First-principles data

(130)-oriented W₅Mo surface in Cmmm by r2SCAN+rVV10 → γ_surf 4.1 J/m²
(101̄1)-oriented MgRhIn surface in P6̄2m by r2SCAN → γ_surf 1.0 J/m²
Ag₂GaAl₂ in R3̄m by r2SCAN → crystallographic density Dx 6.78 g cm⁻³, cohesive energy of the solid 3.15 eV atom⁻¹, DOS(EF) 0.249 per eV per atom
BeTe (beryllium telluride) in P6₃mc, (112̄0) surface plane by r2SCAN+rVV10 → γ_surf 0.6 J/m²
Ti₅V₂O₁₃ in P1̄, temperature: 300 by r2SCAN+U (remark: without scattering by spins) → largest principal value of the r2SCAN+U BTE lattice thermal conductivity tensor at 300 K 4.78 W/mK, r2SCAN+U BTE mean phonon thermal conductivity at 300 K neglecting phonon-isotope scattering 4.05 W/mK, a-axis lattice thermal conductivity κ_lat at 300 K (r2SCAN+U, phonon BTE) 4.46 W/mK, b-axis κL at 300 K from the phonon BTE with r2SCAN+U 3.76 W/mK, r²SCAN+U Boltzmann transport lattice thermal conductivity κ_lat along [001] at 300 K 3.68 W/mK
(112̄0)-oriented Na₁₂Sr₂Ca(CN₂)₉ surface in P3̄m1 by r2SCAN → γ_surf 0.9 J/m²
Zr₇TaN₈ in Fm3̄m by r2SCAN with the coupling to phonons → γ (r2SCAN) 27.02 mJ/(mol K²)
BaPt₂S₃ in P4₁2₁2 by r2SCAN → shear modulus of elasticity 13 GPa, Young's modulus E 37 GPa
(001)-oriented TiNb₃O surface in P4/nmm by PBEsol → γ_surf 1.1 J/m²
MoAlGe in Fdd2, gap: HSE06, wavelength: 365, period: 100, width: 30, height: 150 by Meep, on r2SCAN → wire-grid polarisation extinction ratio for 365 nm light 42.9 dB, WGP transmission T (λ = 365 nm) 59 %
Zr₃GeO₈ in I4̄2m by r2SCAN → crystallographic density Dx 5.97 g cm⁻³, E_hull (compound itself excluded from the hull) 2 meV atom⁻¹, cohesive energy of the solid 6.91 eV atom⁻¹
(101̄0)-oriented Sc₄AsSe₃ surface in P3̄m1 by PBEsol → γ_surf 0.9 J/m²
Rb2ZnAlAs2Br in P3m1 by r2SCAN → maximum directional lattice thermal conductivity at 300 K from the Boltzmann transport equation with r2SCAN 2.18 W/mK
LiGe in P4/mmm by r2SCAN → plasma frequency anisotropy ωp,mid/ωp,max along the principal axes 1, solar absorption efficiency of a flat surface 16 %, visible light transmittance of a film 10 nm thick 26 %, plasmonic figure of merit −ε′/ε″ at 633 nm 2.09, 633 nm reflectivity 87 %, polarization contrast in reflectance at 633 nm 0 points
Ba₁₀Au₅Al in Fmm2 by r2SCAN → cell volume per atom 39 Å3/atom
Ge₃₁Si in P4̄2m by r2SCAN → crystallographic density Dx 5.20 g cm⁻³, E_hull (compound itself excluded from the hull) 0 meV atom⁻¹, cohesive energy of the solid 3.90 eV atom⁻¹